formula; symmetry; theory; result
NaBaAgH4; P3m1; DFT (r2SCAN); "energy above the hull (EAH) 36 meV per atom; atomisation energy per atom 2.51 eV atom⁻¹; volumetric mass density 4.16 g cm⁻³"
Ti4NbRh5; P4/mmm; DFT (r2SCAN); "principal component of the electric field gradient at the niobium site -2.13 ×10²¹ V/m²; Nb-site field-gradient asymmetry parameter 0.00; abs(C_Q) for Nb 16.5 MHz; maximum niobium nuclear quadrupole resonance (NQR) frequency 2.75 MHz"
Sr2Cu3ZnSn4; P-4m2; DFT (r2SCAN); "N_4d(E_F) of Sr in states/(eV·Sr atom) 0.33; N_3d(E_F) of Cu in states/(eV·Cu atom) 0.13; N_3d(E_F) of Zn in states/(eV·Zn atom) 0.013; N_5s(E_F) of Sn in states/(eV·Sn atom) 0.057; N_5p(E_F) of Sn in states/(eV·Sn atom) 0.52"
CuAlOSe; P4/nmm; DFT (r2SCAN); "O-site field-gradient asymmetry parameter 0.00; abs(C_Q) for O 0.598 MHz; maximum oxygen nuclear quadrupole resonance (NQR) frequency 0.179 MHz; principal component of the electric field gradient at the selenium site 12.8 ×10²¹ V/m²; Se-site field-gradient asymmetry parameter 0.00"